Computed values

- Ru(0001), with a quarter layer of O in hcp hollows (2×2), reaction Hf(NEtMe)4 → C12H31HfN4* + H* (by C-H scission, on the surface's metal atoms; Hf(NEtMe)4 = tetrakis(ethylmethylamido)hafnium), 1.01 nm² cell: r²SCAN+rVV10 (remark: crowded by its periodic images) Bader charge of the reacting Ru atom at the transition state 0.03 e, Bader charge of the reacting C atom at the transition state 0.65 e, Bader charge of the reacting H atom at the transition state -0.18 e